amorphous In-Ga-Zn-O (In:Ga:Zn = 1:3:6), In atom (bonded to 5 O; 3.01 Å from the defect) at an O vacancy holding one H (charge +1; as H on metal; the missing O was bonded to 3 In and 1 Zn; nearest metals In at 2.2 Å, In at 2.5 Å, Zn at 2.5 Å, In at 2.5 Å and In at 3.0 Å) by LAK on r2SCAN geometries (remark: such values missed their lab check, which had only other elements; a learned potential made the glass) → quadrupole coupling C_Q of ¹¹⁵In -182 MHz
amorphous In-Zn-O with In:Zn = 5:1, In atom (bonded to 6 O; 2.92 Å from the defect) at interstitial H (charge +1; as a hydroxyl; nearest metals In at 2.6 Å, In at 2.7 Å, In at 2.8 Å, In at 2.9 Å and In at 3.1 Å) by DFT (r2SCAN) (remark: such values missed their lab check, which had only other elements; a learned potential made the glass) → quadrupole coupling C_Q of ¹¹⁵In -114 MHz, field-gradient asymmetry η 0.84
amorphous In-Zn-O with In:Zn = 2:1, In atom (bonded to 6 O; 3.79 Å from the defect) at an O vacancy holding one H (charge +1; as H on metal; the missing O was bonded to 4 In; nearest metals In at 1.9 Å, In at 2.1 Å, In at 2.4 Å, In at 2.6 Å and In at 3.3 Å) by LAK on r2SCAN geometries (remark: such values missed their lab check, which had only other elements; a learned potential made the glass) → quadrupole coupling C_Q of ¹¹⁵In 203 MHz
amorphous In-Ga-Zn-O (In:Ga:Zn = 1:1:2), In atom (neighbours O at 2.05, 2.11, 2.17, 2.25, 2.27 and 2.55 Å; nearest metal Zn at 3.14 Å; 2.74 Å from the defect) at interstitial H (charge +1; as a hydroxyl; nearest metals Zn at 2.4 Å, In at 2.6 Å, In at 2.7 Å, Zn at 2.9 Å and Zn at 3.0 Å) by LAK on r2SCAN geometries (remark: such values missed their lab check, which had only other elements; a learned potential made the glass) → quadrupole coupling C_Q of ¹¹⁵In -334 MHz, field-gradient asymmetry η 0.82